Computed values

crystal & symmetry & case & functional & remark & result \\
\hline
SnGe$_{3}$S$_{8}$ & C2/m & - & DFT (LDA) & doubtful & electron band mass 0.40 m_e \\
In$_{2}$ZrF$_{6}$ & C2/m & -1% uniaxial strain along [100] & DFT-PBEsol & without LO-TO splitting & highest-frequency Γ mode without LO–TO splitting 568 1/cm \\